compound  system  functional  remark  result
a Ga vacancy with added 2 H near the interface of amorphous SiO2 on amorphous InGaZnO4  2.6 Å into the amorphous InGaZnO4 from interface 1  HSE06 hybrid DFT  one site in one model  net spin moment (charge state -1) 0.00 μB
V_O close to the interface in SiO2/Si(001) model 3  a-SiO2 side, 5.6 Å from interface 1, site with 2 Si nearest neighbors  HSE06 hybrid DFT  one site in one model  net spin moment (charge state +2) 0.00 μB; shortest distance across the vacancy, Si-Si (charge state +2) 6.06 Å
Si_C near the interface of SiO2 with the polar (0001) and (000-1) faces of 4H-SiC  3.0 Å from interface 2 toward the 4H-SiC bulk, C face (000-1) of 4H-SiC in contact with SiO2, Si-coordinated site, CN = 4  HSE06 hybrid DFT  one site in one model  net spin moment (charge state +2) 0.00 μB; length of the Si atom's shortest bond, to C (charge state +2) 1.9 Å; intrinsic atomic orbital (IAO) charge of the Si atom (charge state +2) 0.36 e